Computed values

With rev-vdW-DF2, we obtain for 2H-LiNbS2 in P63/mmc a formation enthalpy of -1.43 eV atom⁻¹.
With r2SCAN+rVV10, we obtain for Cs2O5S2 in No. 11 a formation enthalpy of -1.75 eV atom⁻¹. Measurements on Cs2O5S2 (phase not stated) find a formation enthalpy of -1521 kJ/mol (298 K).
Calculations on SrNi2Sb2 (strontium nickel antimonide) in No. 139 with r2SCAN+rVV10 yield a formation enthalpy of -0.57 eV atom⁻¹.
Calculations on CrVO4-type GaO4P with r2SCAN+D4 yield a formation enthalpy of -2.33 eV atom⁻¹. As measured, GaO4P (trigonal, P3121) has a formation enthalpy of -1413 kJ/mol.